| formula | method | remark | result | expt. |
|---|---|---|---|---|
| RbLuS2(10-11) [R-3m]/SnO2(100) [P42/mnm] junction | r2SCAN+rVV10 with HSE06 band edges | - | barrier height for holes going from the film to the substrate 2.42 eV; barrier height for electrons going from the substrate to the film 2.80 eV | - |
| Cu3TaSe4(100) [P-43m]/FeS2(100) [Pa-3] junction | r2SCAN+rVV10 with HSE06 band edges | - | barrier height for holes going from the film to the substrate 0.251 eV; barrier height for electrons going from the substrate to the film 0.406 eV | - |
| InAs/GaSb on InAs(110) | HSE06 + spin-orbit coupling | - | barrier height for electrons going from the first layer to the second layer 0.948 eV; barrier height for holes going from the first layer to the second layer -0.629 eV; calculated bandgap of the first layer 0.300 eV; calculated bandgap of the second layer 0.619 eV | the interface of GaSb with InAs: valence band offset = 0.51 eV (in size, InAs grown on GaSb); the interface of InAs with GaSb: conduction band offset = 0.88 eV (GaSb's edge is the higher, 300 K) |
| Pb0.5Ca0.5HfO3–SrHf0.25Zr0.75O3 heterointerface, pseudomorphic on Ba0.5Sr0.5Hf0.25Sn0.75O3(001) | a dielectric-dependent hybrid + spin-orbit coupling | - | barrier height for holes going from the first layer to the second layer 1.37 eV; calculated bandgap of the first layer 4.42 eV; calculated bandgap of the second layer 6.03 eV | - |
| Pd(111) [Fm-3m] deposited on AgCd2GaS4(100) [Pmn21] | r2SCAN+rVV10 | - | shortest interatomic distance across the interface 2.32 angstrom; interface dipole barrier 0.536 eV | - |
| Ir(001) on WO3(−101) (monoclinic tungsten trioxide structure) | r2SCAN+rVV10 with HSE06 band edges | - | n-type SBH 0.0632 eV | - |
| Pnnm OsAs2(101) on Fd-3m Si(100) | r2SCAN+rVV10 | - | work of separation (WoS) 2.40 J m⁻²; shortest interatomic distance across the interface 2.36 angstrom; interface dipole barrier -0.0271 eV | - |
| V(110) on a polar orthorhombic hafnia-structured HfO2(210) substrate | r2SCAN+rVV10 | this method failed a lab check: a work of adhesion's change between two substrates | interfacial cleavage energy 2.16 J m⁻²; work of adhesion (lesser of the work of separation and twice the metal surface energy) 2.16 J m⁻²; wetting angle θ 105 degrees | - |